Computed values

1. trimethyl(pyrrolidino)silane adsorbed on bare TiN(100), molecular adsorption, coverage 0.86 nm⁻²: r2SCAN+rVV10 shortest bond from adsorbate N to surface Ti 2.62 Å, largest change in Si-N bond length on adsorption 0.056 Å, largest change in C-N bond length on adsorption 0.040 Å